First-principles data

When a defect pair of a boron-site vacancy and a substitutional carbon impurity at the boron site in zinc-blende boron nitride (defect charge 0, Cs point symmetry) is calculated with RPBE at r2SCAN's lattice, the length of the shortest C–N bond at the defect center is 1.410 angstrom.